crystal & symmetry & functional & compression modulus [GPa] \\
\hline
ordered Cd$_{0.8}$Zn$_{0.2}$S$_{0.2}$Te$_{0.5}$Se$_{0.3}$ & C2, No. 5 & PET-MAD-S 1.6 (machine-learned potential) & 46 \\
AgMo$_{5}$ & C2/m, No. 12 & PET-MAD-S 1.6 (machine-learned potential) & 203 \\
Cu$_{4}$HfY & P4/mmm, No. 123 & SevenNet-l3i5 (machine-learned potential) & 109 \\
Ga$_{2}$Si$_{2}$O$_{7}$ & C2/m, No. 12 & DFT-r2SCAN & 191 \\
ordered Hg$_{0.5}$Mg$_{0.25}$Zn$_{0.25}$Se & I$\bar{4}$, No. 82 & PET-OMat-S (machine-learned potential) & 45 \\
ordered Ta$_{0.25}$Nb$_{0.75}$Mo & P2/m, No. 10 & DFT-r2SCAN & 226 \\
Bi$_{3}$AgTe$_{4}$ & I4/mmm, No. 139 & MACE-MPA-0 (machine-learned potential) & 38 \\
ordered Hf$_{0.75}$Ti$_{0.25}$SSe & Cm, No. 8 & PET-OMAD-S+D3(BJ) (machine-learned potential) & 46 \\
BaSrMgZnN & Pmmm & DFT-PBEsol & 42 \\
AlMo$_{4}$W & P$\bar{1}$, No. 2 & DFT-PBEsol & 247 \\
Sn$_{4}$CuTi & P4/mcc, No. 124 & DFT-PBEsol & 84 \\
Ga$_{3}$Co$_{2}$Ti$_{3}$ & P$\bar{6}$2m, No. 189 & DFT-PBEsol & 152 \\
Rb2PdH4 & P42/mnm & SevenNet-l3i5 (machine-learned potential) & 16 \\
ordered Cd$_{0.2}$Hg$_{0.8}$S$_{0.4}$Se$_{0.6}$ & Imm2, No. 44 & PET-OMat-S+D3(BJ) (machine-learned potential) & 51 \\
WTa$_{4}$C$_{5}$ & C2/m, No. 12 & DFT-PBEsol & 352 \\
AgCuIn$_2$Te$_4$ & I$\bar{4}$2m & PET-MAD-S 1.6 (machine-learned potential) & 44 \\